Li2HgPb (P63/mmc) | PET-OMat-S (machine-learned potential) | elastic tensor component C44: 6.82 GPa | VRH Poisson's ratio: 0.399
ST12 Ge | PET-MAD-S 1.6 (machine-learned potential) | elastic tensor component C44: 43.84 GPa | VRH Poisson's ratio: 0.200 | Vickers hardness (empirical model): 6.372 GPa | polycrystalline longitudinal elastic wave velocity vl: 4.412 km s⁻¹ | transverse elastic wave velocity in the polycrystal: 2.701 km s⁻¹ | Debye temperature (elastic): 322.6 K; vs measured: Ge (Fd-3m): Poisson's ratio 0.28, longitudinal speed of sound 5.32 km/s; Ge (cubic, Fd-3m): transverse speed of sound 3.2 km/s; Ge (diamond, Fd-3m): Knoop hardness 800 kgf/mm² (298 K); Ge (phase not stated): Debye temperature 373 K (from elastic constants, T to 0 K)
InGa2P2As (P3m1) | MACE-MPA-0 (machine-learned potential) | elastic tensor component C44: 30.18 GPa
CdAg (Pm-3m) | RPBE | elastic tensor component C44: 39.20 GPa | VRH Poisson's ratio: 0.388